GeBi2Te4, two-dimensional (2D) nanosheet, both in-plane lattice constants changed by -1% by DFT (PBEsol) => average distance from each atom to its closest neighbor 2.989 Å, thickness d from the bottommost to the topmost atom 11.22 Å, shortest Ge–X distance (X in the first shell) 2.801 Å, maximum first-shell bond length around germanium 2.801 Å
Al2GaInS5O (space group P1) by DFT (PBEsol) => computed minimum direct energy gap 1.471 eV